Calculated properties

At the DFT (PBEsol) level, Ta$_2$W$_3$ [Fmmm] shows a maximum distance from Ta to its first-shell neighbors of 3.298 Å.
According to DFT (PBE), YTaO$_4$ [P2$_1$] ((010) biaxial strain, ε = -0.5%) has a maximum distance from Ta to its first-shell neighbors of 2.181 Å and a lattice strain Δd/d$_0$ of the (010) planes of 0.338 %.
According to DFT (PBEsol), TiTaSiGe [Pmm2] has a maximum distance from Ta to its first-shell neighbors of 3.099 Å.
According to DFT-LDA, TaNbMo$_2$Ni$_{12}$ [Pmm2] has a maximum distance from Ta to its first-shell neighbors of 2.567 Å.
According to DFT (r2SCAN), La$_2$TaNbO$_8$ [C2] ((100) biaxial strain, ε = -0.75%) has a maximum distance from Ta to its first-shell neighbors of 1.940 Å and a lattice strain Δd/d$_0$ of the (100) planes of 0.620 %.
According to DFT (PBEsol), TaNb$_2$VO$_{10}$ [Pm] (-1.5% uniaxial strain parallel to [100]) has a maximum distance from Ta to its first-shell neighbors of 2.172 Å and a strain averaged over the two transverse directions of 0.281 %.
According to DFT (PBEsol), TaNb$_5$As$_2$P$_4$ [Imm2] (+0.5% uniaxial strain parallel to [001]) has a maximum distance from Ta to its first-shell neighbors of 2.543 Å and a strain averaged over the two transverse directions of -0.131 %.
According to PBE+D3(BJ), TaMo$_3$Se$_8$ [Imm2] ((010) biaxial strain, ε = -0.5%) has a maximum distance from Ta to its first-shell neighbors of 2.563 Å and a lattice strain Δd/d$_0$ of the (010) planes of 0.209 %.
According to DFT (PBEsol), ZrTaTi$_2$Si$_4$ [Pmm2] (at p = 12 GPa) has a maximum distance from Ta to its first-shell neighbors of 2.909 Å and a relative volume change of -7.792 %.
At the rev-vdW-DF2 level, CrTaTe4 [P2/m] (+2% axial strain in the [010] direction) shows a maximum distance from Ta to its first-shell neighbors of 2.809 Å and a strain averaged over the two transverse directions of -0.774 %.
According to DFT-LDA, Ta$_2$O$_5$ [Pbam] has a maximum distance from Ta to its first-shell neighbors of 2.021 Å.
At the DFT (r2SCAN) level, Ta$_3$Nb$_4$VN$_8$ [Cm] ((001) biaxial strain, ε = -2.4%) shows a maximum distance from Ta to its first-shell neighbors of 2.263 Å and a lattice strain Δd/d$_0$ of the (001) planes of 1.061 %.
At the PBE+D3(BJ) level, TaPtS$_4$ [P2/m] (at p = 2 GPa) shows a maximum distance from Ta to its first-shell neighbors of 2.472 Å and a relative volume change of -4.340 %.
At the DFT (r2SCAN) level, Ta$_2$NbN$_3$ [Imm2] ((001) biaxial strain, ε = +2.4%) shows a maximum distance from Ta to its first-shell neighbors of 2.202 Å and a lattice strain Δd/d$_0$ of the (001) planes of -1.591 %.
At the DFT (PBE) level, Ta3NbO10 [Pmm2] (+1% biaxial strain in the (001) plane) shows a maximum distance from Ta to its first-shell neighbors of 2.459 Å and a lattice strain Δd/d$_0$ of the (001) planes of -0.596 %.
At the DFT (PBE) level, HfTaSi [Amm2] (-3% uniaxial strain parallel to [010]) shows a maximum distance from Ta to its first-shell neighbors of 2.987 Å and a strain averaged over the two transverse directions of 1.153 %.
According to DFT (PBEsol), TaNO [C2/m] ((001) biaxial strain, ε = +3%) has a maximum distance from Ta to its first-shell neighbors of 2.436 Å and a lattice strain Δd/d$_0$ of the (001) planes of -1.505 %.
According to DFT-LDA, HfTa2C3 [Immm] (-1% biaxial strain in the (001) plane) has a maximum distance from Ta to its first-shell neighbors of 2.216 Å and a lattice strain Δd/d$_0$ of the (001) planes of 0.573 %.
At the DFT-LDA level, Ta$_2$VC$_3$ [Immm] shows a maximum distance from Ta to its first-shell neighbors of 2.200 Å.
At the DFT (r2SCAN) level, HfTi$_2$TaSi$_8$ [Pm] (at p = 4 GPa) shows a maximum distance from Ta to its first-shell neighbors of 2.796 Å and a relative volume change of -2.685 %.
According to DFT (r2SCAN), TiTaSi$_4$ [F222] (+3% uniaxial strain parallel to [100]) has a maximum distance from Ta to its first-shell neighbors of 2.814 Å and a strain averaged over the two transverse directions of -0.401 %.
According to DFT (r2SCAN), Hf2TaNbC4 [C2/m] (+3% biaxial strain in the (001) plane) has a maximum distance from Ta to its first-shell neighbors of 2.299 Å and a lattice strain Δd/d$_0$ of the (001) planes of -1.385 %.
At the DFT (PBE) level, TaNb$_2$AsP$_2$ [Cm] (+1% uniaxial strain parallel to [100]) shows a maximum distance from Ta to its first-shell neighbors of 2.637 Å and a strain averaged over the two transverse directions of -0.273 %.
According to DFT (r2SCAN), TaTiWMo [Pmmn] (+3% uniaxial strain parallel to [100]) has a maximum distance from Ta to its first-shell neighbors of 2.816 Å and a strain averaged over the two transverse directions of -0.984 %.
According to DFT (r2SCAN), ordered Ta$_5$Ge$_{1.5}$Si$_{1.5}$ [Fmm2] (-1% uniaxial strain parallel to [100]) has a maximum distance from Ta to its first-shell neighbors of 3.188 Å and a strain averaged over the two transverse directions of 0.290 %.
According to DFT (PBEsol), InTaN2O [C2/m] (at 6 GPa) has a maximum distance from Ta to its first-shell neighbors of 2.077 Å and a relative volume change of -2.830 %.
According to DFT (PBEsol), TaNbMo$_3$ [Cm] (+1% uniaxial strain parallel to [010]) has a maximum distance from Ta to its first-shell neighbors of 3.208 Å and a strain averaged over the two transverse directions of -0.274 %.
According to DFT (PBE), Ta2WCN2 [Amm2] (+3% axial strain in the [010] direction) has a maximum distance from Ta to its first-shell neighbors of 2.206 Å and a strain averaged over the two transverse directions of -0.800 %.
According to DFT (PBEsol), TaW$_6$Mo [P2/m] ((001) biaxial strain, ε = +1%) has a maximum distance from Ta to its first-shell neighbors of 2.772 Å and a lattice strain Δd/d$_0$ of the (001) planes of -0.834 %.
According to DFT (PBEsol), Bi2TaNbO8 [Pm] (+1.5% uniaxial strain along [100]) has a maximum distance from Ta to its first-shell neighbors of 2.102 Å and a strain averaged over the two transverse directions of -0.147 %.
At the DFT (PBEsol) level, Pb2BiTaO6 [Amm2] (+3% biaxial strain in the (100) plane) shows a maximum distance from Ta to its first-shell neighbors of 1.909 Å and a lattice strain Δd/d$_0$ of the (100) planes of -1.881 %.
According to DFT (PBEsol), Ta$_3$Ir$_2$Co$_6$Al [Cm] (at p = 3 GPa) has a maximum distance from Ta to its first-shell neighbors of 3.161 Å and a relative volume change of -1.084 %.